First-principles data

| formula | case | functional | minimum I–Ga interatomic distance in charge state +2 [Å] | iodine displacement from the lattice site in the +2 charge state [Å] |
|---|---|---|---|---|
| ZB AsGa | iodine at the arsenic position | HSE06 | 2.80 | 0.04 |